orthorhombic Na1 S4 Sc3 [Cmmm, No. 65]
functional: r2SCAN+rVV10
ΔHf: -2.09 eV/atom

triclinic N8 Nb8 O24 Ti1 Zr7 [P1, No. 1]
functional: hybrid DFT (HSE06)
volume per atom: 11.0 A^3/atom

rhombohedral Hf4 Na1 S7 [R3m, No. 160]
functional: r2SCAN+rVV10, from the Fermi surface
average plasma frequency: 3.37 eV

rhombohedral Ge1 Mn1 O6 Sc2 [R3, No. 146]
functional: r2SCAN+U
magnetization M: 0.00 μ_B/atom

YSbTe4 [P4mm]
functional: r2SCAN, from the Fermi surface
average plasma frequency: 5.08 eV

monoclinic N7 Sc6 Zr1 [C2/m, No. 12]
functional: DFT (r2SCAN)
volume per atom: 11.4 A^3/atom

triclinic N18 Sc12 Ti5 [P-1, No. 2]
functional: DFT (r2SCAN)
magnetization M: 0.00 μ_B/atom

orthorhombic Al1 C4 N1 Si4 [Cmc2_1, No. 36]
functional: hybrid DFT (HSE06)
calculated energy band gap: 3.40 eV

trigonal Ca1 La4 O15 Ti4 [P-3c1, No. 165]
functional: DFT (PBEsol)
bulk elastic modulus: 170 GPa

Li6Ni3In5GaO15 [C2/c]
functional: DFT (r2SCAN)
volume per atom: 10.1 A^3/atom

monoclinic O6 P4 Se1 [P2_1/c, No. 14]
functional: hybrid DFT (HSE06)
calculated min. direct gap: 4.13 eV
calculated SOC-corrected band gap: 4.02 eV

rhombohedral B1 Hf2 N1 [R-3m, No. 166]
functional: DFT (r2SCAN)
ΔHf: -1.31 eV/atom

BeTe [F-43m]
functional: DFT (r2SCAN)
shear modulus: 43 GPa
modulus of elasticity in tension: 103 GPa

NaMoIO6 [P21212]
functional: r2SCAN, static, by perturbation theory
powder-averaged static SHG coefficient: 4.36 pm/V
maximum static SHG coefficient for parallel polarizations: 5.95 pm/V

trigonal Be13 Mg1 Te14 [P3, No. 143]
functional: DFT (r2SCAN)
bulk elastic modulus: 57 GPa

Ba8Pb3Bi4PtO24 [R-3], wavelength: 555, thickness: 200
functional: r2SCAN+rVV10, from the optical spectrum
intraband plasma energy ħω_p: 1.56 eV

tetragonal B2 Hf2 Tc1 [P4/mbm, No. 127]
functional: r2SCAN, from the Fermi surface
average plasma frequency: 3.97 eV

cubic Au1 In4 Li4 Mg4 Pt3 (111) [P-43m, No. 215], another termination
functional: DFT (PBEsol)
surface formation energy: 1.02 J m-2

hexagonal B5 Mo1 Os4 [P-6m2, No. 187]
functional: DFT (r2SCAN)
calculated energy band gap: 0.00 eV

rhombohedral Ho1 Na1 Te2 [R-3m, No. 166]
functional: r2SCAN+rVV10
mass density: 5.98 g/cm^3
ΔE vs. competing phases: -109 meV/atom

trigonal Mg5 Pd5 Sb1 [P3m1, No. 156]
functional: r2SCAN+rVV10
bulk elastic modulus: 100 GPa

TlCoO3 [Pnma]
functional: r2SCAN+U
mass density: 10.00 g/cm^3

Cs8RbAuO [Cmcm]
functional: DFT (r2SCAN)
remark: the magnetic order is undecided
magnetization M: 0.04 μ_B/atom

hexagonal Al2 Ga1 N3 [P6_3mc, No. 186], temperature: 300
functional: DFT (r2SCAN)
max. principal κL (300 K, BTE, r2SCAN): 192.77 W m⁻¹ K⁻¹
Tr(κL)/3 of the isotopically pure material at 300 K (BTE, r2SCAN functional): 168.31 W m⁻¹ K⁻¹
relative weight of four-phonon processes in the scattering of heat-conducting phonons at 300 K (r2SCAN Boltzmann transport): 2.3 %
κ-weighted median phonon MFP (r2SCAN, BTE, 300 K): 362.3 nm
κph,a (300 K, r2SCAN BTE): 192.77 W m⁻¹ K⁻¹
phonon thermal conductivity along b at 300 K from r²SCAN Boltzmann transport calculations: 192.77 W m⁻¹ K⁻¹

Cs2AuPO4 [C2/m]
functional: DFT (r2SCAN)
electronic part of the relative permittivity (εel): 2.59
lowest Γ-point optical vibrational wavenumber: -47 1/cm
highest Γ-point phonon frequency including LO–TO splitting: 1150 1/cm

triclinic Ba1 La1 O9 Si3 Tl1 (010) [P-1, No. 2]
functional: DFT (r2SCAN)
surface formation energy: 0.30 J m-2

cubic Ca3 Mg1 O1 (310) [Pm-3m, No. 221]
functional: DFT (r2SCAN)
surface formation energy: 0.72 J m-2

tetragonal C1 Ti1 V1 [I-42d, No. 122]
functional: DFT (r2SCAN)
bulk elastic modulus: 219 GPa

PtS [P42/mmc]
functional: hybrid DFT (HSE06)
ΔHf: -0.62 eV/atom
experimental value: formation enthalpy -81.6 kJ/mol (cooperite)

Hf6N5 [C2/m]
functional: r2SCAN, from the optical spectrum
intraband plasma energy ħω_p: 4.05 eV

TaNiGa [Cmcm]
functional: DFT (r2SCAN)
ΔHf: -0.39 eV/atom

Ti3ZnO [Cmcm]
functional: anisotropic Eliashberg theory in r2SCAN
r2SCAN superconducting critical temperature from the anisotropic Eliashberg equations with any spin–orbit coupling (SOC) correction applied: 0.6 K